First-principles data

r²SCAN predicts that dicobalt nitride (Co2N) (P4/mmm) has a largest local moment of 1.56 μ_B, a magnetic polarization J of 1.23 T, an abs((N_↑ − N_↓)/(N_↑ + N_↓)) at EF of 49 % and an energetic preference for ferromagnetism over the lowest-lying alternative ordering of 36 meV per magnetic atom. HSE gives Sr7CaTi6Ir2O24 (P2) a largest local moment of 0.46 μ_B, a magnetic polarization J of 0.00 T and an energetic preference for ferromagnetism over the lowest-lying alternative ordering of -21 meV per magnetic atom. r²SCAN predicts that AgSc8In7F48 (R-3) (remark: the magnetic order is undecided) has a largest local moment of 1.02 μ_B, a magnetic polarization J of 0.02 T and an energetic preference for ferromagnetism over the lowest-lying alternative ordering of 0.0 meV per magnetic atom. Measurements on GdCo3B2 (P6/mmm) find a saturation moment per atom of 1.15 μB. r²SCAN predicts that GdCo3B2 (P6/mmm) (remark: the magnetic order is undecided) has a largest local moment of 7.04 μ_B, a magnetic polarization J of 0.00 T and an abs((N_↑ − N_↓)/(N_↑ + N_↓)) at EF of 0.00 %. r²SCAN predicts that K2NiF4-type Ba2RuO4 (remark: the magnetic order is undecided) has a largest local moment of 1.14 μ_B, a magnetic polarization J of 0.22 T, an abs((N_↑ − N_↓)/(N_↑ + N_↓)) at EF of 92 % and an energetic preference for ferromagnetism over the lowest-lying alternative ordering of 2 meV per magnetic atom. r²SCAN+U gives BaSr7Mn2Ti6O24 (Amm2) a largest local moment of 2.58 μ_B, a magnetic polarization J of 0.00 T and an energetic preference for ferromagnetism over the lowest-lying alternative ordering of -27 meV per magnetic atom. r²SCAN gives Nb2Cr4Si5 (Ibam) a largest local moment of 1.73 μ_B, a magnetic polarization J of 0.00 T, an abs((N_↑ − N_↓)/(N_↑ + N_↓)) at EF of 0.00 % and an energetic preference for ferromagnetism over the lowest-lying alternative ordering of -4 meV per magnetic atom. r²SCAN gives TiAg3 (Pmmn) a largest local moment of 0.98 μ_B, a magnetic polarization J of 0.00 T, an abs((N_↑ − N_↓)/(N_↑ + N_↓)) at EF of 0.00 % and an energetic preference for ferromagnetism over the lowest-lying alternative ordering of -49 meV per magnetic atom.